Computed values

In3GaSe3S (space group P3m1, no. 156), -1.5% biaxial strain in the (0001) plane
functional: PBE+D3(BJ)
strain energy per atom: 3.895 meV/atom
average in-plane normal stress (+ tensile, − compressive): -1.399 GPa

MnCo7 (space group Pmm2, no. 25)
functional: DFT (PBE)
remark: doubtful
D(E) averaged from about 0.2 eV below to about 0.2 eV above E_F: 1.104 states/eV per atom
spin polarization near the Fermi level: -27.55 %
largest atomic spin magnetic moment: 1.908 Bohr magnetons

In2Ga3AlAs6 (space group P3m1), +1% biaxial strain in the (0001) plane, other dimensions held
functional: DFT (LDA)
strain energy per atom: 2.366 meV/atom
average in-plane normal stress (+ tensile, − compressive): 1.552 GPa

Fe2O3 (space group R-3c), -3% biaxial strain in the (0001) plane
functional: DFT (PBEsol)
a: 4.587 Å
length of lattice vector c: 13.77 Å
density: 6.343 g/cc
mean nearest-neighbor separation: 1.861 Å
minimum first-shell coordination distance d_min of O: 1.861 Å
maximum distance from O to its first-shell neighbors: 1.944 Å
lab value: unstrained Fe2O3 (hematite, R-3c): a = 5.035, c = 13.824 Å (powder XRD Rietveld), density 5.26 g/cm³ (specific gravity)